Q: What does r2SCAN+D3(BJ) give for LiSbSe$_2$ (P4/nmm) (remark: doubtful: it includes the strain energy of another functional's geometry)?
A: The formation energy is -0.70 eV/atom.

Task: estimate the MACE-MPA-0 (machine-learned potential) result for MnNiAlSi (F$\bar{4}$3m).
Answer: formation energy -0.37 eV/atom

Q: What does PET-OMat-S (machine-learned potential) give for OsRhAl$_2$ (Fm$\bar{3}$m)?
A: The formation energy is -0.76 eV/atom.

Q: What does PET-MAD-S 1.6+D3(BJ) (machine-learned potential) give for ordered AlSe$_{0.5}$S$_{0.5}$ (Pmn2$_1$)?
A: The formation energy is -0.86 eV/atom.

Task: estimate the r2SCAN+rVV10 result for TiTaNbAl$_9$ (Cm) (remark: doubtful: it includes the strain energy of another functional's geometry).
Answer: formation energy -0.43 eV/atom

Q: What does DFT (PBEsol) give for Na$_2$CdSnSe$_4$ (C2/m)?
A: The formation energy is -0.70 eV/atom.

Task: estimate the PET-OMat-S (machine-learned potential) result for RuB2 (Pmmn).
Answer: formation energy -0.27 eV/atom

Q: What does PET-OMat-S (machine-learned potential) give for BaCuCoAs$_2$ (I$\bar{4}$m2)?
A: The formation energy is -0.50 eV/atom.

Q: What does DFT (PBE) give for a sheet of I-Cu2WS4 (I-42m) (1 layer) (remark: doubtful: it includes the strain energy of another functional's geometry)?
A: The formation energy is -0.47 eV/atom.

Task: estimate the DFT (PBE) result for GeSiN$_2$O (Cc).
Answer: formation energy -1.08 eV/atom

Task: estimate the DFT (PBEsol) result for TaTi$_3$Zn$_2$Si$_2$ (Fmm2).
Answer: formation energy -0.39 eV/atom

Task: estimate the AM05 result for Ta$_3$W$_3$Al$_2$ (R32) (remark: doubtful: it includes the strain energy of another functional's geometry).
Answer: formation energy -0.11 eV/atom